DFT results

formula & symmetry & system & method & crystallographic density D$_x$ [g/cm3] & ⟨d$_{NN}$⟩ [Å] & minimum first-shell distance around O [Å] & longest O bond length in the first coordination shell [Å] & out-of-plane strain normal to (001) [%] & observed \\
\hline
BaFeO$_3$ & Pm-3m, cubic & -1.5% equibiaxial strain in (001) & PBEsol & 6.953 & 2.082 & 1.913 & 1.967 & 1.287 & unstrained BaFeO3 (perovskite type): density = 6.303 g/cm³ (X-ray cell volume) \\